Calculated properties

compound & symmetry & theory & remark & ΔE relative to the I$\bar{4}$ configuration [meV per atom] \\
\hline
In$_{2}$GaAlN$_{4}$ & Fmm2, No. 42 & r2SCAN & - & 36.24 \\
InGaAl2N4 & I-42m, tetragonal & r2SCAN+rVV10 & doubtful: it includes the strain energy of another functional's geometry & 8.760 \\